DFT results

Calculations on an In atom (bonded to 5 O; to 6 O without the defect; 2.47 Å from the defect) at an O vacancy (charge +2; the missing O was bonded to 1 In, 1 Ga and 1 Zn; nearest metals Ga at 2.3 Å, In at 2.5 Å, Zn at 2.7 Å, Ga at 2.7 Å and Ga at 3.2 Å) in a-InGaZnO4 with r2SCAN (remark: not checked against measurements; a learned potential made the glass; without the cell's charged background, about 0.2 eV higher per unit of positive charge; with the core hole its sign may differ) yield an initial-state In 1s binding-energy shift (relative to its element's mean in the defect-free film) of 0.18 eV and an initial-state In 1s binding-energy shift (relative to the same atom without the defect) of 0.40 eV.